{"compound": "cubic diamond (carbon)", "system": "substitutional K, q = +1, spin state 2S = 2", "method": "HSE06 hybrid DFT", "remark": "from a small supercell, whose images affect the defect strongly; rough, as it relaxed to another structure than r2SCAN's; that move may be an artifact of one k-point", "distance from K to C (the 4 nearest C) [Å]": 2.00, "stretching force constant between K and C (the 4 nearest C) [eV/Å²]": 16.6}
{"compound": "amorphous Al2O3 with 7.2×10¹⁴ OH/cm²", "system": "reaction PH3 → PH2* + H* (with the H going to the surface's O), 1.11 nm² supercell", "method": "optB88-vdW//r²SCAN+rVV10", "remark": "r2SCAN+rVV10 missed its lab check on barriers; one patch of a glass that a learned potential made; other bonds change too; the slab has a lower form", "transition-state energy (relative to the separated reactants) [eV]": 0.88}
{"compound": "the reaction cyclo[CH2CH2CH2CH2CH]* → cyclo[CH2CH2CH2CHCH]* + H* on Al-terminated θ-CuAl2(001)", "method": "harmonic transition-state theory on rev-vdW-DF2", "remark": "this method missed its lab check on barriers", "log10 of the forward rate constant in s⁻¹ (200 °C)": 3.5, "log10 of the forward rate constant in s⁻¹ (300 °C)": 5.2, "log10 of the forward rate constant in s⁻¹ (400 °C)": 6.3, "log10 of the backward rate constant in s⁻¹ (300 °C, per site at unit coverages)": 5.9}
{"compound": "gas-phase reaction MoOF4 → MoOF3 + F", "method": "a collision-limit estimate on PBE0-D3(BJ) with Lindemann falloff", "remark": "not checked against measurements", "log10 of an upper bound on the rate constant in s⁻¹ (300 °C, in 100 Pa of N2)": -19.6}
{"compound": "amorphous In-Zn oxide (In:Zn = 1:1)", "system": "Zn atom (bonded to 4 O; 3.42 Å from the defect) at interstitial H (charge +1; as a hydroxyl; nearest metals Zn at 2.5 Å, Zn at 2.5 Å, In at 2.8 Å, In at 2.9 Å and In at 3.1 Å)", "method": "r2SCAN meta-GGA", "remark": "such values missed their lab check; a learned potential made the glass", "quadrupole coupling C_Q of ⁶⁷Zn [MHz]": -16.1, "field-gradient asymmetry η": 0.56}
{"compound": "gas-phase reaction RuF6 + H2 → RuHF5 + HF", "method": "ωB97M-V//PBE0-D3(BJ)", "remark": "not checked against measurements; a species has a lower, rearranged form", "reaction enthalpy at 298 K [kJ/mol]": -56.7, "Gibbs energy of reaction at 298 K and 1 bar [kJ/mol]": -72, "Gibbs energy of reaction at 500 K and 1 bar [kJ/mol]": -81, "Gibbs energy of reaction at 700 K and 1 bar [kJ/mol]": -89}
{"compound": "α-cristobalite SiO2(101) with single silanols (one OH per surface Si) at 4.9 per nm²", "system": "reaction O-H* + O-BCl2* → (O)2BCl* + HCl (later ligand exchange; following O-H* + BCl3 → O-BCl2* + HCl; the grafted B is bonded to one O of the surface), 1.63 nm² surface cell", "method": "RPBE//r²SCAN+rVV10", "remark": "not checked against measurements", "reaction energy (to the separated products) [eV]": 0.19, "reaction energy (to the adsorbed products, before desorption) [eV]": 0.20, "desorption energy of the gaseous product [eV]": -0.01}
{"compound": "elementary step CCHCHCHC* → CHCHCHC* + C* on the Si termination of C49-TiSi2(021) in the a < c < b cell setting", "method": "rev-vdW-DF2", "remark": "this method missed its lab check", "activation barrier from the adsorbed reactant [eV]": 1.02}
{"compound": "clean (0001) surface of ruthenium", "system": "I atom (bonded to 3 Ru of the surface; one of 4 alike) of reacted SiI4 (split into Si (on Ru) and 4 × I (on Ru)), surface coverage 0.99 nm⁻²", "method": "r²SCAN on r²SCAN+rVV10 geometries", "remark": "other products may be lower", "Bader charge of I (ground state) [e]": -0.19, "Bader charge of I (with the core hole, counting its charge) [e]": 0.06, "adsorbate's gain of Bader electrons with the core hole (which overstates the charge transfer)": 0.82, "range of the initial-state I 3d5/2 shifts over the like atoms (highest less lowest) [eV]": 0.19}
{"compound": "amorphous Ta2O5 with 4.7×10¹⁴ OH/cm²", "system": "reaction [C2H3O2]* + Ru(tmm)(CO)3 → [C2H3O2]Ru(tmm)(CO)2* + CO (Ru(tmm)(CO)3 = tricarbonyl(trimethylenemethane)ruthenium) at a full inhibitor layer of acetic acid (bound by AcOH + OH* → C2H3O2* + H2O; 3.9 per nm²), 1.27 nm² supercell", "method": "HSE06-D3(BJ)//r²SCAN+rVV10", "remark": "not checked against measurements; one patch of a glass that a learned potential made; the slab has a lower form", "reaction energy (from the separated reactants to the adsorbed products) [eV]": 0.36, "reaction energy (from the separated reactants to the separated products) [eV]": 0.67}
{"compound": "Ir(111)-(2×2) with 0.25 ML of O in fcc sites", "system": "Sn atom (bonded to 4 N, and to O and Ir of the surface) of intact adsorbed Sn(NMe2)4, surface coverage 0.98 nm⁻²", "method": "PBEsol ΔSCF on r²SCAN+rVV10 geometries", "remark": "its lab check passed, but had no case like this; partly dissociated, with a bond stretched by over 18%; its calibration, in a metal, may not carry over", "core-level Sn 3d5/2 binding energy (from the Fermi level, calibrated to one measured line) [eV]": 485.23}
{"compound": "bare tungsten(110)", "system": "methanethiol adsorbed, 1.13 nm² supercell", "method": "RPBE//r²SCAN+rVV10", "remark": "not checked against measurements", "molecular adsorption energy (negative if bound) [eV]": -0.89}
{"compound": "an O vacancy in a stack of amorphous HfO2 between TiN(001) electrodes with 5.2 more O per nm²", "system": "2.1 Å from the electrode's outer plane at interface 1, at a site bonded to 1 Hf + 1 Ti, 8.6×10¹³ per cm²", "method": "r2SCAN meta-GGA", "remark": "one site in one model; only its sign was checked against measurements", "shift of the electron barrier (positive if the effective work function rises) [eV]": -0.23}
{"compound": "a stack of ZrO2/SiO2 on Si(001)", "system": "interface 1, the upper (001) face of Si against SiO2", "method": "HSE06 hybrid DFT", "remark": "one small model of the interface; this method missed its lab check", "valence band offset (VBM of Si less that of amorphous SiO2) [eV]": 3.96, "conduction band offset (CBM of amorphous SiO2 less that of Si) [eV]": 2.38}
{"compound": "fluorine–rubidium neutral-atom pair in isolation", "system": "lowest-lying state found, central collision (b = 0), energy in the centre-of-mass frame", "method": "scalar-relativistic Hartree-Fock", "remark": "not checked against measurements", "distance of closest approach (at 1 eV) [Å]": 1.658, "distance of closest approach (at 3 eV) [Å]": 1.573, "distance of closest approach (at 10 eV) [Å]": 1.375, "distance of closest approach (at 30 eV) [Å]": 1.122, "distance of closest approach (at 100 eV) [Å]": 0.869, "distance of closest approach (at 300 eV) [Å]": 0.661}
{"compound": "nickel monosilicide (NiSi)", "space_group": "Pnma", "system": "randomly placed Si atoms on Ni sites, defect-to-lattice-site ratio 3.1:100, corresponding to 6% of the nickel positions", "method": "GGA-PBEsol", "remark": "a cell changed shape, which a film might not allow", "shortest distance from Ni to the nearest Ni [Å]": 2.45, "shortest distance from Ni to the nearest Si [Å]": 2.20, "shortest distance from Si to the nearest Si [Å]": 2.32}